- substitutionally Ce-doped Zn2SnO4 (P4122) (6.25% of Zn sites, 1.5×10²¹ cm⁻³), q = 0 dopants repeated periodically, site bonded to 4 O, r2SCAN lattice constants of the undoped host, site point group 2: r²SCAN (remark: not checked against measurements) average Ce nearest-neighbor distance 2.213 Å, min. NN distance of Ce 2.189 Å, max. Ce NN distance 2.236 Å, deviation of the cerium position from the ideal site 0.05 Å, M_tot per dopant 1.03 μ_B, mean nearest-neighbour distance at the substitution site in the pristine host 1.994 Å